| Crystal | Case | Theory | Remark | Bond length Ru-H [Å] | Bond length Ru-O [Å] | Shortest bond length Ru-Ru [Å] | Longest bond length Ru-Ru [Å] |
|---|---|---|---|---|---|---|---|
| Ru(0001) slab with an ordered (2×2) overlayer of O adatoms in threefold hcp positions (¼ monolayer) | surface Ru atom (bonded to H, O and 9 Ru; 1.1 Å below the adsorbate-free surface's top heavy atom; one of 3 alike) beside reacted HCl (split into Cl (on Ru) and H (on Ru)), coverage 0.99 per nm² | r²SCAN+rVV10 | other products may be lower | 1.89 | 2.00 | 2.56 | 2.85 |